Calculated properties

Within r2SCAN, HfZr2Ti [I-4m2] is found to have an imaginary part of the dielectric constant due to interband transitions at 0.5 eV of 74, an imaginary part of the dielectric constant due to interband transitions at 0.75 eV of 45, an imaginary part of the dielectric constant due to interband transitions at 1 eV of 38, an imaginary part of the dielectric constant due to interband transitions at 1.25 eV of 32, an imaginary part of the dielectric constant due to interband transitions at 1.5 eV of 27 and an imaginary part of the dielectric constant due to interband transitions at 2 eV of 18.